Computed values

| crystal | space group | system | method | remark | surface energy γ [J/m2] |
|---|---|---|---|---|---|
| rutile VO₂ | - | (100) facet, 4.5 Å film | DFT (LDA) | - | 1.24 |
| GeSi2N4 | P21/m | (010) surface, 7.4 Å film | DFT (PBEsol) | doubtful: it includes the strain energy of another functional's geometry | 2.66 |